Calculated properties

According to r2SCAN+rVV10//rev-vdW-DF2, H loss from SiH3Cl* to give SiH2Cl* and H* on the Si-terminated (112) facet of tetragonal-phase MoSi2 already carrying 14.5 F adatoms per nm² (1.24 nm² cell) (remark: the same calculation in rev-vdW-DF2 missed its lab check on clean surfaces' barriers; the surface itself rearranges; the layer has a lower arrangement that the search missed; the layer rearranges into a higher form than its reference, and a lower one may exist; may include a further rebuilding of the surface) has an intrinsic activation energy of the surface step, from the adsorbed reactant of 1.44 eV.